## amorphous Ga2O3, Ga atom (neighbours O at 1.86, 1.86, 1.88 and 1.92 Å; nearest metal Ga at 2.81 Å; 2.28 Å from the defect) at an O vacancy (charge +1; the missing O was bonded to 3 Ga; nearest metals Ga at 1.9 Å, Ga at 2.3 Å, Ga at 2.9 Å, Ga at 3.2 Å and Ga at 3.5 Å)
r²SCAN results
remark: not checked against measurements; a learned potential made the glass; this method's Ga and In couplings were 30 to 70% too small in two measured radicals; the isotropic part lacks core polarization; this form is never the stable one in HSE06
isotropic component of the ⁶⁹Ga hyperfine coupling tensor: 26.7 MHz
⁶⁹Ga principal HFCC (smallest in magnitude): 22.9 MHz
principal value of A(⁶⁹Ga) with the second-largest magnitude: 24.4 MHz
largest-magnitude principal value of the ⁶⁹Ga hyperfine tensor: 32.9 MHz